DFT results

When Mg on Si's site in alpha-quartz SiO2 [P3221] (net spin 1 μB at charge -1 and 0 μB at charge -2) is calculated with DFT (r2SCAN), the mass-weighted displacement ΔQ between the charge states (-1/-2) is 1.41 amu^½ Å and the largest displacement of an atom between the charge states (-1/-2) is 0.09 Å.
When the gas-phase reaction RuI3 → RuI2 + I is calculated with ωB97M-V//PBE0-D3(BJ) (remark: not checked against measurements; spin-orbit coupling is treated only roughly), the reaction enthalpy at 298 K is 132.9 kJ/mol.
We ran DFT (r2SCAN) on monoclinic ZrO2 [P2_1/c] (three-coordinate oxygen site) and found that its distance from O to O (the nearest O) is 2.55 Å, its stretching force constant between O and O (the nearest O) is 4.5 eV/Å², its distance from O to O (the 2nd nearest O) is 2.59 Å and its stretching force constant between O and O (the 2nd nearest O) is 4.3 eV/Å².
We ran DFT (r2SCAN) on Ce-doped polar orthorhombic Hf0.5Zr0.5O2 (Pca2₁) with Ce on 6.25% of cation sites (ε = 0% (biaxial), (111) film, Hf15Zr15Ce2O64 SQS supercell, uniform P reversal, spacer and polar layers trading places) (remark: not checked against measurements) and found that its switching barrier is 50.6 meV per formula unit, its energy of the reversed state relative to the start, with the dopants left in place is -0.3 meV per formula unit and its spontaneous polarization (half the charge switched along c) is 49.2 μC/cm².
We ran LAK on r²SCAN geometries on a Ga atom (bonded to 4 O; 3.66 Å from the defect) at an O vacancy holding one H (charge -1; as H on metal; the missing O was bonded to 3 Ga; nearest metals Ga at 1.5 Å, Ga at 1.7 Å, Ga at 2.2 Å, Ga at 2.9 Å and Ga at 3.4 Å) in Ga2O3 with an amorphous structure (remark: such values missed their lab check; a learned potential made the glass; metals trap two of the electrons, and in HSE06 such forms are almost never as stable as charge +1; includes a lasting rearrangement of the glass) and found that its quadrupole coupling C_Q of ⁷¹Ga is -11.5 MHz.
We ran r²SCAN+rVV10 on Nb cluster with 4 atoms on Cu(111) (most stable cluster geometry obtained, surface reaction not included) (remark: this method missed its lab check) and found that its binding energy per atom against isolated adatoms (positive if bound) is 1.76 eV, its energy to detach one atom as an isolated adatom is 2.48 eV, its energy per atom relative to the bulk metal is 1.58 eV, its binding energy per atom against free atoms (positive if bound) is 5.18 eV and its energy to split into adsorbed clusters of 2 and 2 atoms is 2.33 eV.
When the reaction Ir(acac)* → Ir* + acac* on Si-terminated IrSi(011) (axes b < a < c) (acac: acetylacetonate) is calculated with optB88-vdW//rev-vdW-DF2 (remark: the same calculation in rev-vdW-DF2 missed its lab check; the barrier may be too low, as DFT didn't follow the whole path), the activation barrier from the adsorbed reactant is 0.78 eV.
We ran DFT (r2SCAN) on Ga2S3 (monolayer, structure type α-In2Se3) (biaxial strain ε = +4%, relaxation started from a polar configuration, tetrahedrally coordinated metal below and octahedrally coordinated metal above) (remark: not checked against measurements; another form is lower than the polar one) and found that its valence band maximum relative to the vacuum above is -7.348 eV and its conduction band minimum relative to the vacuum above is -5.537 eV.
When a 180° domain wall of (010) orientation in Hf0.5Zr0.5O2 in its polar orthorhombic Pca2_1 structure (with the tetragonal pattern reversed and the polar layers in register, which is locally Pbca, cations ordered in planes that alternate along c, at -2% biaxial strain across the polar axis) is calculated with HSE06 on r²SCAN+rVV10 geometries (remark: not checked against measurements), the theoretical band gap (of a single domain, on the supercell's k-mesh) is 5.64 eV, the theoretical band gap (with the walls, on the supercell's k-mesh) is 5.63 eV, the valence band edge relative to a single domain's is -0.01 eV and the conduction band edge relative to a single domain's is -0.03 eV.
When a single gas-phase pair of neutral Hf and Ta atoms (lowest state found, V(r)/(Z_1Z_2e²/4πε_0r)) is calculated with scalar-relativistic r²SCAN (remark: not checked against measurements), the screening function (0.4 Å apart) is 0.0528, the screening function (0.45 Å apart) is 0.0413, the screening function (0.5 Å apart) is 0.0324, the screening function (0.6 Å apart) is 0.0198, the screening function (0.7 Å apart) is 0.0123 and the screening function (0.8 Å apart) is 0.00791.
When a polar o-phase (Pca21) Hf0.5Zr0.5O2 (010) film with 6 layers of metal ions and vacuum on both sides (P along c, Hf and Zr ordered on alternate planes, Cl substituted for 1 O per 27 Å² on each face, 2 Cl per O removed) is calculated with HSE06 on r²SCAN+rVV10 geometries (remark: this method missed its lab check; the k-mesh can miss a band edge), the ionisation energy (from the bulk band edge, mean of both faces) is 9.66 eV.
When the reaction Hf(NEtMe)4 → C12H31HfN4* + H* (by C-H scission; Hf(NEtMe)4 = tetrakis(ethylmethylamido)hafnium) at a full inhibitor layer of pyridine (bound by pyridine → pyridine*; 2.5 per nm²), less one molecule per cell, on Ru(0001) (clean surface) (surface cell area 1.57 nm², p = 10 Pa) is calculated with transition-state theory on rev-vdW-DF2//r²SCAN+rVV10 (remark: not checked against measurements; assumes that the H is carried off; with estimated vibrations), the log10 of the net rate per site in s⁻¹, ignoring competing reactions (150 °C) is -1.2, the log10 of the net rate per site in s⁻¹, ignoring competing reactions (250 °C) is -2.3 and the log10 of the net rate per site in s⁻¹, ignoring competing reactions (350 °C) is -3.0.